Simulation summary

r2SCAN ΔSCF on HSE06 geometries predicts that an O atom (bonded to 3 Zr at 2.07 to 2.15 Å; 2.0 Å from the defect's centre; 3.9 Å into the amorphous ZrO2 from the interface) at an O vacancy (charge +2; 5.7 Å into the amorphous ZrO2 from the interface) in a stack of amorphous ZrO$_{2}$ film on amorphous Al$_{2}$O$_{3}$ (remark: atoms' shifts narrowly missed their lab check; one small model of the interface; includes a wider rearrangement of the stack) has an O 1s binding energy shift relative to the average inside the defect-free amorphous ZrO$_{2}$ of 0.92 eV.